DFT results

Formula; Case; Theory; Remark; Photoluminescence linewidth at 0 K for recombination of a conduction-band electron with the defect in charge state +2 [eV]
monoclinic HfO2; Re_Hf, net spin 1 μB at charge +2 and 2 μB at charge +1; HSE; such values missed their lab check; 0.54